zinc-blende boron monophosphide [F-43m], point defect Cr$_\text{B}$, charge state 0, 3 unpaired spins, defect concentration 1e20 cm⁻³, at 300 K in the relaxation time approximation | r2SCAN + T-matrix and Boltzmann transport (remark: this method missed its lab check; leaves out scattering by the defect's spin or reorientation; rough, as its electronic state depends on the k-points) | frequency below which phonons carry 50% of the heat 7.3 THz | mean free path below which phonons carry 50% of the heat 49 nm